DFT results

| Compound | Symmetry | Case | Theory | Remark | Result | experiment |
|---|---|---|---|---|---|---|
| rhombohedral Sr₂AuAl | R3m | - | r²SCAN | - | near-Fermi-level density of states (DOS, window half-width ≈ 0.4 eV) 0.788 states/eV per atom | - |
| cubic RuSn | Pm3̄m | neutral Sn vacancy, periodic cell with 32 atoms | HSE | doubtful | total magnetization of the cell 0.500 μB; largest single-site spin moment (m_max) 0.040 μB | - |
| orthorhombic AuAg (001) surface | Pmma | 20.0 Å thick layer | LDA | doubtful: it includes the strain energy of another functional's geometry | γ_surf 1.2 J/m2 | - |
| CsCl-type CoSi | Pm-3m | Nb substituting for Co, 12.5% Nb | HSE | - | near-Fermi-level density of states (DOS, window half-width ≈ 0.4 eV) 0.256 states/eV per atom; spin polarisation of the electronic states near the Fermi level 16.25 % | - |
| Pb4SnTe5 | I4/mmm | - | r²SCAN | - | calculated lowest direct band-gap energy E_dir 0.772 eV | Pb0.8Sn0.2Te (alloy, Fm-3m): band gap 0.21 eV (300 K, p-type, near-surface region, from extrapolation of capacitance curve, electrolyte capacitance-voltage) |
| TiAl3-type VPt₃ (100) surface | - | 5.8 Å thick layer | GGA-PBEsol | - | near-Fermi-level density of states (DOS, window half-width ≈ 0.2 eV) 1.138 states/eV per atom; spin polarisation of the electronic states near the Fermi level 36.75 %; largest single-site spin moment (m_max) 1.542 μB | - |
| Ta5Nb2 | I4/mmm | (101) surface, 9.7 Å film | HSE | - | near-Fermi-level density of states (DOS, window half-width ≈ 0.2 eV) 0.790 states/eV per atom | - |
| monoclinic SnGe₅ (001) surface | P2₁/m | hydrogen-terminated film, 10.1 Å thick | rev-vdW-DF2 | - | workfunction 4.6 eV | - |